Calculated properties

When HgBrI in P4̄m2, No. 115 is calculated with PBEsol+D3 (remark: doubtful: it includes the strain energy of another functional's geometry), the formation enthalpy is -0.61 eV per atom.
When Cd₃Mg₃S₅Te in P3m1, No. 156 is calculated with PBE0@PBE, the calculated band-gap energy is 1.70 eV.